Simulation summary

orthorhombic Mo₂Re in Fmmm, orthorhombic, (100)-oriented surface, thickness t = 4.7 Å by PBEsol → workfunction 4.20 eV
Ag4SO in P-43m by PBE+U → mean atomic volume 22.2 A^3/atom
Co2NiSi6 in Immm, (100) surface, 7.6 Å film by SevenNet-0 (machine-learned potential) → surface energy per unit area 1.03 J m-2
monoclinic NbWS₄ in Pm, monoclinic by r²SCAN → electronic density of states near the Fermi level (within about 0.2 eV) 0.407 states/eV per atom
trigonal ReRu in P3m1, trigonal by PBEsol → lattice constant a 2.726 Å, cell length c 21.66 Å
tetragonal Sr₂ZrTiO₆ in I4/m, tetragonal by rigid-ion Morse (force field) → mean atomic volume 13.1 A^3/atom
tetragonal Co₂PtNi₉ in P4/mmm, tetragonal by PBE → lattice constant a 3.575 Å, cell length c 10.64 Å
orthorhombic ordered Mo₀.₅W₀.₅Si₂ in Cmmm, orthorhombic, (100)-oriented surface, thickness t = 9.0 Å by LDA → electronic density of states near the Fermi level (within about 0.2 eV) 0.464 states/eV per atom
tetragonal ordered CoGa₀.₅Al₀.₅ in P4/mmm, tetragonal, (110)-oriented surface, thickness t = 8.1 Å by SevenNet-l3i5 (machine-learned potential) → surface energy per unit area 1.55 J m-2
cubic iridium ditelluride in Pa-3, cubic, (001)-oriented surface, thickness t = 6.5 Å by PBE → avg. NN distance rNN 2.646 Å, separation of the film's two opposite outermost atomic planes 4.969 Å, minimum distance between any two atoms 2.641 Å
tetragonal PtCuAl₄ in P4/mmm, tetragonal, (101)-oriented surface, thickness t = 13.4 Å by r²SCAN → workfunction 4.35 eV
SiAl2 in P-3m1, (10-10) surface, 7.4 Å film by LDA (VWN) → electronic density of states near the Fermi level (within about 0.2 eV) 0.382 states/eV per atom
InAlGa2O6 in R3 by LDA (remark: doubtful) → hole effective mass (harmonic mean over directions) 1.583 m₀
rhombohedral Ga₂SbBi in R3m, rhombohedral, (11-20)-oriented surface, thickness t = 8.9 Å by PBEsol → ionization potential 4.31 eV
indium monoiodide, 2D sheet by HSE06 → ionization potential 5.25 eV
monoclinic NbW₂Mo₃ in C2/m, monoclinic, (100)-oriented surface, thickness t = 19.0 Å by r²SCAN → surface energy per unit area 3.91 J m-2